Computed values

formula & case & functional & intrinsic atomic orbital charge on Nb [e] & intrinsic atomic orbital charge on the Br ligand [e] & mean intrinsic atomic orbital charge per water ligand [e] & mean intrinsic atomic orbital charge per hydroxide ligand [e] & intrinsic atomic orbital charge on the oxo ligand [e] & intrinsic atomic orbital charge on the most positive H [e] \\
\hline
aqueous [NbOBr(OH)2(H2O)2] & distorted octahedral, singlet & ωB97M-V/SMD//B3LYP-D4 with no outer waters & 1.70 & -0.57 & 0.14 & -0.39 & -0.64 & 0.443 \\